Computed values

MgHfSiO₅ [Cc, #9] was studied in TASK (remark: doubtful), where its hole mass (harmonic mean over directions) equals 4.384 m_e.